Simulation summary

CoIn6La (P4/mmm) was studied in PET-OMat-S (machine-learned potential) (remark: without LO-TO splitting), where its highest optical phonon frequency at Γ equals 191 1/cm.
Within r2SCAN-L, Cu2GaZr (P63/mmc) is found to have a theoretical bandgap of 0.00 eV.
CdPb3SSe3 (Imm2) (+1% uniaxial strain parallel to [100]) was studied in r2SCAN meta-GGA, where its hole effective mass (harmonic mean over directions) equals 0.241 mₑ.
Within r2SCAN meta-GGA, Gd2O2Sb (I4/mmm) (remark: doubtful: it includes the strain energy of another functional's geometry) is found to have a formation energy from the elements of -2.91 eV atom⁻¹.
Au3Ta2 (I4/mmm) (+1% uniaxial strain parallel to [100]) was studied in r2SCAN meta-GGA, where its atomic volume equals 17.5 Å³ per atom.
Within GGA-PBEsol, Pt2TiY (P4/mmm) (at the lattice parameters of YHfPt2) is found to have a c13 of 89.47 GPa, a c33 of 171.6 GPa, a c44 of 23.82 GPa, a Hill-averaged Poisson ratio of 0.374, a longitudinal acoustic velocity (polycrystalline average) of 3.545 km/s and a speed of sound (shear waves, polycrystal) of 1.590 km/s.
Within SCAN, NbRu3Ta2 (P4/mmm) (at 10 GPa) is found to have a density of states within about 0.2 eV of the Fermi energy of 0.666 states/eV per atom.
Within PET-OMat-S (machine-learned potential), Cs2NaLi2Br5 (P-1) is found to have a formation energy from the elements of -1.76 eV atom⁻¹.
Co5IrSc6 (Cmmm) (+1.5% uniaxial strain parallel to [001]) was studied in r2SCAN meta-GGA (remark: doubtful), where its atomic volume equals 15.8 Å³ per atom.
Within DFT-LDA, CaInPtSn (Cmc21) (at 2 GPa) is found to have a density of states within about 0.2 eV of the Fermi energy of 0.346 states/eV per atom.
Within GGA-PBEsol, Cd2GeS4 (I-42m) is found to have an average electron effective mass of 0.22 mₑ.
Within GGA-PBEsol, AsB4Ga2In2P7 (P1) (P1 atomic arrangement with 17% mixed pairs) (remark: doubtful: a label or description may not fit the structure that was computed) is found to have a formation energy from the elements of -0.12 eV atom⁻¹.
C8H7BrO2 (P-1) (at 6 GPa) was studied in DFT-LDA (remark: doubtful), where its hole effective mass (harmonic mean over directions) equals 1.937 mₑ.
C14H22CuN4 (P-1) was studied in r2SCAN+D3(BJ)-ATM, where its largest local spin magnetic moment μ_spin equals 0.615 μ_B.
GaNi4Pt4 (I4/mmm) was studied in GGA-PBEsol, where its bulk modulus K equals 243 GPa.
Hf3SSe2Te3 (P3m1) (biaxially strained by +0.8% in the (0001) plane) was studied in rev-vdW-DF2, where its density of states within about 0.2 eV of the Fermi energy equals 0.225 states/eV per atom, its strain energy equals 1.021 meV/atom and its mean biaxial stress (tension positive) equals 0.793 GPa.
TiNi5 (C2/m) was studied in MEAM (force field), where its θD from the mean sound velocity equals 479.4 K.
tungsten sulfide tetrabromide (WSBr4) (P-1) (at 0.5 GPa) was studied in HSE06+D3, where its theoretical minimum direct band gap equals 2.318 eV.
Bi2CaCu2Na2 (R-3m) was studied in r2SCAN meta-GGA, where its theoretical bandgap equals 0.00 eV.
Within PET-MAD-S 1.6 (machine-learned potential), germanium (Ge) (Ia-3) is found to have a wavenumber of the lowest-lying optical phonon at the Brillouin zone centre (negative if imaginary) of 79.77 1/cm.
Within TM, ordered In0.6Ga0.4Sb (C2/m) (remark: doubtful: it includes the strain energy of another functional's geometry) is found to have a formation energy from the elements of 0.03 eV atom⁻¹.
Within SOGGA11-X, carbon disulphide (CS2) (Pa-3) is found to have a theoretical bandgap of 6.12 eV.
N2O8SnSr (C2/m) was studied in SOGGA11-X, where its theoretical minimum direct band gap equals 7.020 eV.
Within MACE-MPA-0 (machine-learned potential), Mo4NiPt2Rh (Amm2) is found to have a G_Hill of 92.77 GPa, a VRH-averaged elastic modulus E of 248.0 GPa, a Hill-averaged Poisson ratio of 0.337, a longitudinal acoustic velocity (polycrystalline average) of 5.337 km/s, a speed of sound (shear waves, polycrystal) of 2.649 km/s and a θD from the mean sound velocity of 361.4 K.
CuO8P2Zn2 (P-1) (biaxially strained by -2.4% in the (100) plane) was studied in HSE06 hybrid DFT, where its magnetic moment per atom equals 0.08 Bohr magnetons per atom.
scandium monosilicide (ScSi) (Pnma) was studied in r2SCAN+SOC, where its formation energy from the elements equals -0.88 eV atom⁻¹.
PbV2 (I4/mmm) was studied in vdW-DF-C09, where its atomic volume equals 16.5 Å³ per atom.
Ni2B (I4/mcm) (-0.5% uniaxial strain along [001]) was studied in r2SCAN meta-GGA, where its density of states within about 0.2 eV of the Fermi energy equals 0.590 states/eV per atom, its strain energy equals 0.198 meV/atom and its uniaxial stress (+ tensile, − compressive) equals -1.515 GPa.
Within DFT-LDA, C6H3F3 (C2/c) (at 3 GPa) (remark: doubtful) is found to have a hole effective mass (harmonic mean over directions) of 3.186 mₑ.
MoCuO4 (Cmmm) was studied in MACE-MPA-0 (machine-learned potential), where its bulk modulus K equals 107 GPa. In the lab, MoCuO4 (γ, P-1) shows a bulk modulus of 68 GPa (third-order Birch-Murnaghan fit, B' = 3.1, high-pressure powder XRD).
AlGaSSeTe (P1) ((100)-plane biaxial strain: -1.5%, cell clamped out of plane) was studied in B3PW91, where its theoretical minimum direct band gap equals 3.208 eV and its median energy of optical excitations equals 6.450 eV.
Within HSE06 hybrid DFT, AsIn3Te4Zn (P1) (P1 atomic arrangement with 39% mixed pairs) is found to have a formation energy from the elements of -0.46 eV atom⁻¹.